Simulation summary

We ran DFT-r2SCAN on Al2ZnZr(111) surface (P4/mmm) and found that its surface energy is 1.70 J/m².
We ran DFT-r2SCAN on Zn11Sr(100) surface (I41/amd) and found that its surface energy is 1.08 J/m².
When Ac3AsSe3(12-32) surface (R3c) is calculated with DFT-r2SCAN, the surface energy is 0.81 J/m².
When Ga2Sc(103) surface (Imma) is calculated with DFT-r2SCAN, the surface energy is 1.06 J/m².
We ran DFT-r2SCAN on Co2Fe3Mn3Zr4(110) surface (Amm2) and found that its surface energy is 2.20 J/m².
We ran DFT-r2SCAN on Al2Ni10Y5(130) surface (Imm2) (no spin) and found that its surface energy is 1.55 J/m².
When the (100) surface of HgZnGe2P4 (I-42m) is calculated with DFT-r2SCAN, the surface energy is 0.70 J/m².
We ran r2SCAN+rVV10 on PtTe8(0001) surface (R-3) and found that its surface energy is 0.35 J/m².
When the (11-20) surface of InGa3S5 (R32) is calculated with r2SCAN+rVV10 (remark: may be polar), the surface energy is 0.35 J/m².
When Al3BC3(011) surface (Imm2) is calculated with DFT-r2SCAN (remark: perhaps lowered by a distortion), the surface energy is 1.78 J/m².
We ran DFT-PBEsol on the (010) surface of Mn4ScN5 (Immm) and found that its surface energy is 0.89 J/m².
We ran DFT-r2SCAN on TaCu5Nd2Ba4O14(120) surface (Pmm2) and found that its surface energy is 1.06 J/m².
When Zr4BN(101) surface (Imma) is calculated with DFT-PBEsol, the surface energy is 1.97 J/m².
We ran DFT-r2SCAN on Pt2Ni3(101) surface (P-1) and found that its surface energy is 1.84 J/m².
When Cu2YO4(111) surface (C2/c) is calculated with r2SCAN+U+rVV10, the surface energy is 1.55 J/m².
We ran DFT-r2SCAN on Sn8BePd39Sc7Si(010) surface (Imm2) and found that its surface energy is 1.36 J/m².
We ran DFT-r2SCAN on MnVSi4(0001) surface (P6422) (no spin) (remark: may be polar) and found that its surface energy is 1.98 J/m².
We ran r2SCAN+rVV10 on ThCeO4(0001) surface (P-3m1) and found that its surface energy is 0.62 J/m².
We ran DFT-r2SCAN on MoO3(11-23) surface (R3c) (remark: may be polar) and found that its surface energy is 0.83 J/m².
When Al5Gd3O12(100) surface (Ia-3d) is calculated with DFT-r2SCAN, the surface energy is 1.74 J/m².
When a (111)-oriented surface of alumotantite (TaAlO4) is calculated with DFT-r2SCAN, the surface energy is 1.48 J/m².
We ran DFT-r2SCAN on the (21-30) surface of Pt5Al6O12 (P-62m) and found that its surface energy is 1.64 J/m².
When the (130) surface of LaCu3Al2 (Cmmm) is calculated with DFT-r2SCAN, the surface energy is 1.45 J/m².
When Sc6O5F8(40-1) surface (Cm) is calculated with r2SCAN+rVV10, the surface energy is 0.54 J/m².